Computed values

We ran DD-PBE0 on HSE06 geometries on interstitial Tc in diamond cubic Si in Fd-3m (charge -1, spin 1, about Td symmetry) (remark: sensitive to the k-mesh) and found that its net spin on all the Si atoms is 1.27 electrons and its net spin on all the Tc atoms is 0.72 electrons.